crystal  system  method  remark  result
a 2-atom Ti cluster on Si(100)-(2×1), with one H on each dimer atom  lowest form found, including any reaction with the surface  DFT (PBEsol)  the same calculation in r2SCAN+rVV10 missed its lab check; it reacts with the surface, and a lower structure may well be missing  energy per atom relative to the bulk metal 1.14 eV; energy released per atom on forming the adsorbed cluster from free gas-phase atoms (positive if exothermic) 4.68 eV
a 3-atom Rh cluster on bare TiN(111), ending in Ti  lowest form found, unreacted with the surface  r2SCAN+rVV10  this method missed its lab check; the slab's magnetism may be an artefact  energy per atom relative to the bulk metal -0.55 eV; energy released per atom on forming the adsorbed cluster from free gas-phase atoms (positive if exothermic) 6.34 eV
adsorbed Rh cluster of size n = 2 on an isolated MoS$_2$ monolayer with a 1/16 fraction of S vacancies in its top S plane  lowest-energy isomer identified, without surface reaction  rev-vdW-DF2  the same calculation in r2SCAN+rVV10 missed its lab check  energy per atom relative to the bulk metal 1.62 eV; energy released per atom on forming the adsorbed cluster from free gas-phase atoms (positive if exothermic) 4.49 eV
3-atom Ir cluster on α-cristobalite SiO$_2$(101) at 4.9 F nm⁻²  lowest-energy isomer identified, without surface reaction  rev-vdW-DF2  the same calculation in r2SCAN+rVV10 missed its lab check; rests on an intact structure that is metastable against reacting with the surface  energy per atom relative to the bulk metal 4.32 eV; energy released per atom on forming the adsorbed cluster from free gas-phase atoms (positive if exothermic) 3.39 eV
5-atom Ru cluster on the bare m-HfO$_2$($\bar{1}$11) surface  lowest-energy isomer identified, without surface reaction  DFT (PBEsol)  the same calculation in r2SCAN+rVV10 missed its lab check  energy per atom relative to the bulk metal 2.58 eV; energy released per atom on forming the adsorbed cluster from free gas-phase atoms (positive if exothermic) 5.19 eV; energy to split into supported clusters of 3 and 2 atoms 3.73 eV